rev-vdW-DF2 run on reaction HF* → F* + H* on N-terminated ε-TaN(10-11) (remark: this method missed its lab check; no saddle, as the path falls straight to the products; a reactant or product has no intact minimum) finished: barrier along the proposed path, relative to the gas-phase reactant = -0.79 eV
RPBE//rev-vdW-DF2 run on Si₃H₈* → SiH₃SiHSiH₃* + H* on Co/Si-terminated CoSi(100) (remark: it probably has a faster way to split; no saddle was found on the path) finished: barrier along the proposed path, relative to the gas-phase reactant = -1.79 eV
rev-vdW-DF2 run on the reaction SiH2F2* → SiHF2* + H* on Ru(0001) (remark: this method missed its lab check; it probably has a faster way to split; no saddle was found on the path; a reactant or product has no intact minimum) finished: barrier along the proposed path, relative to the gas-phase reactant = -0.19 eV
rev-vdW-DF2 run on elementary step Si₂H₆_ad → 2 SiH₃_ad on Si-terminated TaSi₂(101̄2) (remark: this method missed its lab check; it probably has a faster way to split; no saddle, as the path falls straight to the products) finished: barrier along the proposed path, relative to the gas-phase reactant = -1.22 eV
optB88-vdW//rev-vdW-DF2 run on SiH₂F₂* dissociation to SiHF₂* + H* at the (111) surface of iridium (remark: the same calculation in rev-vdW-DF2 missed its lab check; it probably has a faster way to split; no saddle, as the path falls straight to the products; a reactant or product has no intact minimum) finished: barrier along the proposed path, relative to the gas-phase reactant = -1.23 eV
optB88-vdW//rev-vdW-DF2 run on breakup of surface-bound Cl₂ into 2 adsorbed Cl on NiSi₂(111) terminated by Si (remark: the same calculation in rev-vdW-DF2 missed its lab check; no saddle, as the path falls straight to the products; a reactant or product has no intact minimum) finished: barrier along the proposed path, relative to the gas-phase reactant = -0.73 eV
RPBE//rev-vdW-DF2 run on RhH(PF₃)₄* fragmentation step giving RhH(PF₃)₃* + PF₃* on an Rh(111) slab (remark: no saddle was found on the path) finished: barrier along the proposed path, relative to the gas-phase reactant = 1.43 eV
r2SCAN+rVV10//rev-vdW-DF2 run on the reaction Cl2* → 2 Cl* on Si-terminated C49-TiSi2(021) (axes a < c < b) (remark: the same calculation in rev-vdW-DF2 missed its lab check; no saddle, as the path falls straight to the products; a reactant or product has no intact minimum) finished: barrier along the proposed path, relative to the gas-phase reactant = -0.98 eV
r2SCAN+rVV10//rev-vdW-DF2 run on BBr₃* dissociation to BBr₂* + Br* at the (321) surface of molybdenum (remark: the same calculation in rev-vdW-DF2 missed its lab check; no saddle, as the path falls straight to the products; a reactant or product has no intact minimum; further bonds break past the saddle) finished: barrier along the proposed path, relative to the gas-phase reactant = -3.32 eV
rev-vdW-DF2 run on bond scission in AlI₃* forming AlI₂* + I* on Al-terminated θ-CuAl₂(001) after preadsorption of 21.9 Cu atoms nm⁻², surface cell area 1.46 nm² (remark: this method missed its lab check on clean surfaces' barriers; the layer has a lower arrangement that the search missed; the surface itself rearranges; the layer rearranges into a lower form than its reference; the layer is metastable; no saddle was found on the path; a reactant or product has no intact minimum; further bonds break past the saddle) finished: barrier along the proposed path, relative to the gas-phase reactant = -2.68 eV
rev-vdW-DF2 run on Zn(C₂H₅)₂* fragmentation step giving Zn(C₂H₅)* + C₂H₅* on an Co(0001) slab (remark: this method missed its lab check; it probably has a faster way to split; no saddle, as the path falls straight to the products; a reactant or product has no intact minimum) finished: barrier along the proposed path, relative to the gas-phase reactant = -1.26 eV
optB88-vdW//rev-vdW-DF2 run on breakup of an adsorbed I2 molecule into 2 surface-bound iodine atoms on the Si-terminated (011) face of PtSi (unit cell edges b < a < c) (remark: the same calculation in rev-vdW-DF2 missed its lab check; no saddle, as the path falls straight to the products; a reactant or product has no intact minimum) finished: barrier along the proposed path, relative to the gas-phase reactant = -2.49 eV
rev-vdW-DF2 run on CH₃I* → CH₃* + I* on Hf/N-terminated HfN(100) (remark: this method missed its lab check; no saddle, as the path falls straight to the products; a reactant or product has no intact minimum) finished: barrier along the proposed path, relative to the gas-phase reactant = -0.84 eV
rev-vdW-DF2 run on the reaction cyclo[C(CH3)(SiI3)CHCHCHCH]* → cyclo[C(CH3)(SiI2)CHCHCHCH]* + I* on Sc/Si-terminated ScSi(010) (axes c < a < b) (remark: this method missed its lab check; it probably has a faster way to split; no saddle, as the path falls straight to the products; a reactant or product has no intact minimum) finished: barrier along the proposed path, relative to the gas-phase reactant = -3.14 eV
optB88-vdW//rev-vdW-DF2 run on ZnF₂* dissociation to ZnF* + F* at the (110) surface of tungsten (remark: the same calculation in rev-vdW-DF2 missed its lab check; no saddle, as the path falls straight to the products) finished: barrier along the proposed path, relative to the gas-phase reactant = -2.73 eV
optB88-vdW//rev-vdW-DF2 run on reaction RuO4* → RuO3* + O* on Al-terminated RuAl(100) precovered with 2.8 CH3CH(CH2)CH3 per nm², surface cell area 1.07 nm² (remark: the same calculation in rev-vdW-DF2 missed its lab check on clean surfaces' barriers; the barrier may be too high, as the path starts above the reactants' lowest state; no saddle, and the path may rise further) finished: barrier along the proposed path, relative to the gas-phase reactant = -7.05 eV
RPBE//rev-vdW-DF2 run on reaction Zn(C2H5)(acac)* → Zn(acac)* + C2H5* on Ni(111), acac: acetylacetonate (remark: no saddle, as the path falls straight to the products) finished: barrier along the proposed path, relative to the gas-phase reactant = 1.00 eV
r2SCAN+rVV10//rev-vdW-DF2 run on Al(C₂H₅)₂I* → Al(C₂H₅)₂* + I* on Al/Sc-terminated Al₃Sc(111) (remark: the same calculation in rev-vdW-DF2 missed its lab check; no saddle, as the path falls straight to the products) finished: barrier along the proposed path, relative to the gas-phase reactant = -2.00 eV
optB88-vdW//rev-vdW-DF2 run on breakdown of O₂ already adsorbed on mixed aluminum/nickel-terminated NiAl(110) into 2 adsorbed oxygen atoms (remark: the same calculation in rev-vdW-DF2 missed its lab check; it probably has a faster way to split; no saddle, as the path falls straight to the products; a reactant or product has no intact minimum) finished: barrier along the proposed path, relative to the gas-phase reactant = -1.97 eV
rev-vdW-DF2 run on reaction Al(CH3CH(CH2)CH3)2(CH2CHCH2)* → Al(CH3CH(CH2)CH3)2* + CH2CHCH2* on Al/Rh-terminated RhAl(110) (remark: this method missed its lab check; the barrier may be far too high, as the path may not begin at the reactant's lowest pose; the path may not begin at the reactant's pose; no saddle was found on the path) finished: barrier along the proposed path, relative to the gas-phase reactant = -2.29 eV